Task: estimate the r2SCAN result for Sr2RhPd3Sn4 intermetallic (space group P-4m2).
Answer: elastic constant C11 115 GPa, elastic constant C12 48.1 GPa, elastic constant C13 78.2 GPa, elastic constant C33 114 GPa, elastic constant C44 27.7 GPa and elastic constant C66 14.0 GPa